Hf4CSb4 (I4/mmm); PBE (remark: doubtful: it includes the strain energy of another functional's geometry); formation energy 0.17 eV per atom